First-principles data

crystal	case	method	remark	internal electric field along the film normal (positive along the polarization) [MV/cm]
a shorted capacitor of polar (Pca21) Hf0.5Zr0.5O2 (111) between Ru(0001) electrodes	6 cation planes thick, ordered alloy, hcp Ru strained to fit the film, abrupt single-domain model, polarization counted from cubic fluorite, with Zr in place of all the outermost cations at its top interface, polarized away from the top interface	LDA on r²SCAN+rVV10 geometries	not checked against measurements	1.1
shorted Hf0.5Zr0.5O2-based FeCAP (Pca21 phase, (111) orientation) with Rh(111) electrodes	6 cation planes thick, ordered alloy, fcc Rh strained to fit the film, abrupt single-domain model, polarization counted from cubic fluorite, with 1/2 H added for each outermost cation at its top interface, polarized away from the top interface	r²SCAN+rVV10	not checked against measurements	0.2